amorphous InZnO_x (In/Zn = 5/1), O atom (neighbours In at 2.12 Å (which has 6 O), In at 2.15 Å (5 O), In at 2.16 Å (6 O), In at 2.22 Å (6 O)), defect-free, quenched sample 1, 1 eV broadening, energy scale calibrated to ZnO's measured peak
functional: r2SCAN with a full core hole
remark: not checked against measurements; a learned potential made the glass
O K-edge σ_abs at peak 1 of 2: 1.05 Mb
oxygen K-edge photoabsorption cross section at peak 2 of 2: 0.96 Mb

amorphous InGaZnO4 with a low mass density of 5.53 g cm⁻³, O atom (of a hydroxyl; neighbours Zn at 2.05 Å (which has 4 O), In at 2.12 Å (5 O); H at 0.967 Å; 0.97 Å from the defect) at interstitial H (charge +1; as a hydroxyl; nearest metals In at 2.5 Å, Zn at 2.6 Å, Zn at 2.8 Å, Ga at 2.9 Å and Zn at 3.2 Å), 1 eV broadening, energy scale calibrated to ZnO's measured peak
functional: LAK with a full core hole on r2SCAN geometries
remark: not checked against measurements; a learned potential made the glass
O K-edge σ_abs at peak 1 of 4: 1.36 Mb
oxygen K-edge photoabsorption cross section at peak 2 of 4: 0.70 Mb
maximum cross-section of the 3rd of 4 peaks in the O K-edge absorption spectrum: 0.65 Mb
σ_abs at the 4th of 4 O K-edge maxima: 0.40 Mb